Calculated properties

CaZnO$_{2}$ in R$\bar{3}$m, R$\bar{3}$m configuration, 38% heteroatomic pairs by DFT (r2SCAN) => relative energy taking the R$\bar{3}$m atomic ordering with 25% unlike-species pairs as zero -4.950 meV atom⁻¹
ScAlN$_{2}$ in R$\bar{3}$m, R$\bar{3}$m configuration, 12% heteroatomic pairs by DFT (LDA) (remark: doubtful: it includes the strain energy of another functional's geometry) => relative energy taking the R$\bar{3}$m atomic ordering with 25% unlike-species pairs as zero 0.916 meV atom⁻¹
MgZnO$_{2}$ in R$\bar{3}$m, R$\bar{3}$m configuration, 38% heteroatomic pairs by DFT (PBE) => relative energy taking the R$\bar{3}$m atomic ordering with 25% unlike-species pairs as zero -1.311 meV atom⁻¹